Simulation summary

When W2Mo5 (space group R-3m) is calculated with r²SCAN, the net magnetization is 0.00 μB per atom.